1. K2Li2HfSe4 (#12): r²SCAN (remark: without LO-TO splitting) highest zone-center phonon 429 cm-1
2. Sr2AuAs (#166): GGA-PBEsol (remark: without LO-TO splitting) highest zone-center phonon 150 cm-1